DFT results

[r2SCAN with HSE06's shift] Si₃₃.₉Mg₁.₈O₅₄.₁N₁₀.₃ glass (remark: a learned potential made the glass): computed optical gap E_opt from Tauc extrapolation = 5.74 eV, refractive index at 633 nm = 1.566
[r2SCAN with HSE06's shift] Si₀.₂₅₉C₀.₃₉₇N₀.₃₄₅:H glass (42 at.% H, 2.469 g/cc) (remark: a learned potential made the glass; this method failed a lab check: refractive index): refractive index at 633 nm = 1.988
[r2SCAN with HSE06's shift] amorphous Si70Y30 oxynitride with 70% N (remark: a learned potential made the glass): computed optical gap E_opt from Tauc extrapolation = 4.19 eV, refractive index at 633 nm = 2.047
[r2SCAN with HSE06's shift] B₂₉.₅Si₁₂.₆O₃₄.₇N₂₃.₂ glass (remark: a learned potential made the glass): computed optical gap E_opt from Tauc extrapolation = 5.06 eV, refractive index at 633 nm = 1.639
[r2SCAN with HSE06's shift] amorphous Sb38Te62 (remark: a learned potential made the glass): refractive index at 1550 nm = 5.216
[r2SCAN with HSE06's shift] SiTe₂S glass (remark: a learned potential made the glass; this method failed a lab check: Tauc gap, between like materials): computed optical gap E_opt from Tauc extrapolation = 1.01 eV
[r2SCAN with HSE06's shift] germanium-tellurium-sulfur glass (7 at.% Ge, 43 at.% Te and 50 at.% S) (remark: a learned potential made the glass): refractive index at 1550 nm = 3.632
[r2SCAN with HSE06's shift] Zn-Ge-W-Al-O glass (cation ratio Zn:Ge:W:Al = 50:28:17:5) (remark: a learned potential made the glass): computed optical gap E_opt from Tauc extrapolation = 4.08 eV, refractive index at 633 nm = 1.893